Simulation summary

| crystal | case | theory | remark | result |
|---|---|---|---|---|
| amorphous oxide with a metal composition of In:Ga:Zn = 1:1:2 | Ga atom (bonded to 4 O; 3.96 Å from the defect) at an O vacancy (charge +2; the missing O was bonded to 4 Zn; nearest metals Zn at 2.2 Å, Zn at 2.5 Å, Zn at 2.6 Å, Ga at 3.3 Å and Ga at 3.6 Å) | HSE06 on r2SCAN geometries | such values missed their lab check; a learned potential made the glass | ⁷¹Ga quadrupolar coupling constant C_Q 17.4 MHz |
| the reaction Rh(EtCp)(chd)* → Rh(cyclo[C(CHCH3)CHCHCHCH])(chd)* + H* on Rh(211) | chd: 1,3-cyclohexadiene | harmonic transition-state theory on rev-vdW-DF2 | this method missed its lab check on barriers; an adsorbate's ring lies on the surface, and has nearly left its metal | log10(k_f/s⁻¹) at 200 °C 6.6; log10(k_f/s⁻¹) at 300 °C 7.8; log10(k_f/s⁻¹) at 400 °C 8.6; log10 of the reverse reaction rate per site in s⁻¹ at unit coverages and 300 °C -4.5 |